Computed values

rev-vdW-DF2 gives PbZnO2 (space group P4mm) (+1.2% uniaxial strain along [110]) (remark: doubtful) a directional harmonic mean hole mass ⟨1/mh*⟩⁻¹ of 0.865 m0.
DFT-LDA predicts that β-FeB (+2.4% (001) biaxial strain) has a theoretical energy gap of 0.0 eV. Experiment gives unstrained FeB (Pnma) a band gap of 0 eV (a metal, no gap).
SevenNet-0 (machine-learned potential) predicts that CoAl2 (space group No. 65) (remark: doubtful: it relaxed to a cell whose proportions differ from the given one's by over 8%) has a volume of 13 Å³ per atom.
DFT-LDA predicts that NbSiC2 (space group No. 156) has a DOS within ~0.4 eV of EF of 0.372 states/eV per atom.
rev-vdW-DF2 gives TaMoS3Se (space group P3m1) (+0.8% biaxial strain in the (0001) plane) a lattice strain Δd/d0 of the (0001) planes of -0.341 %.
GGA-PBEsol gives half-Heusler LiMgP (space group No. 216) an electron effective mass of 0.31 m0.
PET-OMat-S+D3(BJ) (machine-learned potential) predicts that HfZrS4 (space group No. 2) has a volume of 22 Å³ per atom.
GGA-PBE predicts that HfZrSe4 (space group I-4m2) (remark: doubtful) has a second-order elastic constant C44 of 22.08 GPa, a VRH Poisson's ratio of 0.211, a speed of sound (longitudinal, polycrystalline) of 3.684 km/s, a vt (polycrystal) of 2.231 km/s and an elastic-constant Debye temperature TD of 245.6 K.